Computed values

Within rVV10, a neutral Te vacancy defect ($\mathrm{v_{Te}}$) (next to 3 Ge and 3 Sc) in Ge$_{2}$Sc$_{2}$Te$_{5}$ [P-3m1] (36-atom cell, chemical potentials of the pure elements) is found to have a defect formation energy of 2.28 eV. Within GFN1-xTB (tight binding), CN$_{2}$Ti$_{3}$ [Immm] is found to have a highest zone-centre vibration of the computed cell of 538.4 cm⁻¹ and an energy of mixing from TiN and TiC in the Fm-3m structure of -55.93 meV/atom. Within GGA-PBEsol, neutral antisite Ga on the Al sublattice ($\mathrm{Ga_{Al}}$) in luzonite Al$_{0.25}$Ga$_{0.75}$As [P-43m] (64-atom cell, chemical potentials of the pure elements) is found to have a defect formation energy of 0.22 eV. Within HSE, RuSeTe [Pmn2$_{1}$] is found to have a theoretical smallest direct gap of 1.599 eV.